First-principles data

Task: estimate the PET-MAD-S 1.6 (machine-learned potential) result for orthorhombic W₂Si₃Ge in Amm2, no. 38 ((001) plane strained biaxially by +2.4%).
Answer: energy relative to the unstrained structure 19.86 meV atom⁻¹ and average of the two in-plane principal stresses (tension taken as positive) 9.302 GPa

Task: estimate the MACE-MPA-0 (machine-learned potential) result for monoclinic TaNbO₅ in Pm, no. 6 ((001) plane strained biaxially by +0.75%) (remark: doubtful).
Answer: energy relative to the unstrained structure 2.103 meV atom⁻¹ and average of the two in-plane principal stresses (tension taken as positive) 3.081 GPa